DFT results

compound  system  method  remark  result
(Be, Hf)-codoped w-GaN with Be on 16.7% and Hf on 16.7% of cation sites  stress-free, Ga32Be8Hf8N48 SQS supercell, one configuration, monodomain  DFT-LDA  not checked against measurements  piezoelectric constant e33 2.07 C/m²; piezoelectric constant e31 -0.61 C/m²; piezoelectric constant e15 -0.24 C/m²; piezoelectric constant e31,f of a clamped film -1.54 C/m²
polar Pca2₁ ZrO2 containing Sc on 12.5% of cation sites together with compensating O-site vacancies on 3.12% of O sites  ε_biax = -2%, (001) film, one Zr28Sc4O62 SQS, monodomain, axes: 1 long, 3 along P (P = 0 in fluorite)  DFT (PBEsol)  not checked against measurements; the polar phase is strongly distorted  piezoelectric constant e33 1.98 C/m²; piezoelectric constant e31 4.10 C/m²; piezoelectric constant e32 -2.15 C/m²; piezoelectric constant e15 0.52 C/m²; piezoelectric constant e24 1.33 C/m²
polar orthorhombic (Pca21) Hf0.5Zr0.5O2 with La on 6.25% of the cation sites, Gd on 6.25% of the cation sites and compensating vacancies on 3.12% of the O sites  stress-free, one quasi-random Hf14Zr14La2Gd2O62 cell, single domain, axis 1 the long one and 3 along the polarization as counted from fluorite  HSE06 hybrid DFT  not checked against measurements  piezoelectric constant e33 -0.75 C/m²; piezoelectric constant e31 -0.79 C/m²; piezoelectric constant e32 -0.98 C/m²; piezoelectric constant e15 0.05 C/m²; piezoelectric constant e24 0.60 C/m²
wurtzite ZnO with Na on 25% of the cation sites and Al on 25% of the cation sites  stress-free, one quasi-random Zn24Na12Al12O48 cell, single domain  HSE06 hybrid DFT  not checked against measurements  piezoelectric constant e33 1.37 C/m²; piezoelectric constant e31 -0.17 C/m²; piezoelectric constant e15 -0.22 C/m²; piezoelectric constant e31,f of a clamped film -0.77 C/m²
polar o-HfO2 co-doped on the cation sublattice with La (6.25%) and V (6.25%)  stress-free, one Hf28La2V2O64 SQS, monodomain, 1 = long axis, 3 = polarization direction with fluorite as the nonpolar reference  DFT (PBEsol)  not checked against measurements; functionals disagree widely  piezoelectric constant e33 -1.32 C/m²